Computed values

According to DFT-HSE06, Hf₃Se₇TeZr (space group P3m1) (remark: doubtful: it includes the strain energy of another functional's geometry) has a formation energy of -1.5 eV/atom.

At the optB86b-vdW level, Ir3P2 (space group P-4m2) (remark: doubtful: it includes the strain energy of another functional's geometry) shows a formation energy of -0.3 eV/atom.

At the optB88-vdW level, Al₅Cu₂Ni₂Pt (space group P4mm) (remark: doubtful: it includes the strain energy of another functional's geometry) shows a formation energy of -0.5 eV/atom.

According to DFT-r2SCAN, Ag₉Au (space group P4/m) has a formation energy of 0.0 eV/atom.

According to revTPSS, ordered PtGe₀.₅Si₀.₅ (space group Pmc2₁) (remark: doubtful: it includes the strain energy of another functional's geometry) has a formation energy of -0.6 eV/atom.

According to DFT-r2SCAN, Cl₂O₂Pb₂Zn (space group C2/m) (remark: doubtful: it includes the strain energy of another functional's geometry) has a formation energy of -1.5 eV/atom.

At the DFT-r2SCAN level, AlAuTa₂ (space group I4/mmm) shows a formation energy of -0.3 eV/atom.

According to DFT (LDA), Ge₃Ti₂Zr₂ (space group C2/m) (remark: doubtful: it includes the strain energy of another functional's geometry) has a formation energy of -0.4 eV/atom.